1. PbCs<sub>2</sub>F<sub>6</sub> (Fm-3m, #225): PET-MAD-S 1.6 (machine-learned potential) bulk modulus 15 GPa
2. BiCo<sub>3</sub>InS<sub>2</sub> (R-3m, #166), under biaxial strain of +1.5% in the (0001) plane: GGA-PBEsol strain normal to the (0001) plane -0.855 %